According to r2SCAN+rVV10, initially bare tetragonal SrTiO3(001), TiO2-ended, after replacing 0.8 O per nm² by S (1.21 nm² cell) (remark: a rebuilt layer, which a real surface needn't reach) has an average S–Ti distance for added S with 2 bonded Ti neighbours of 2.376 angstrom.